At the PBE level, hexagonal-diamond Ge shows a lowest optical phonon at the zone centre (negative if imaginary) of 49.46 cm⁻¹.

According to rVV10, tetragonal GeS4Sb2 (I-4m2) has a lowest optical phonon at the zone centre (negative if imaginary) of -168.4 cm⁻¹.

At the GFN1-xTB (tight binding) level, rhombohedral B2NP (R3m) (-0.8% biaxial strain in the (0001) plane) shows a lowest optical phonon at the zone centre (negative if imaginary) of 281.0 cm⁻¹.

At the PBEsol level, tetragonal KMgN2Sc (P-4m2) shows a lowest optical phonon at the zone centre (negative if imaginary) of 52.46 cm⁻¹, a mean electronic relative permittivity of 4.705, a long-wavelength refractive index (mean over directions) of 2.169 and a birefringence (extraordinary less ordinary index) of -0.419.